Compound	Space group	Case	Theory	Ionization potential [eV]
Ca4PNSe	Cmcm	(010) surface, ending in Ca over Ca and PSe, from the bulk band edges	DFT-HSE06	3.54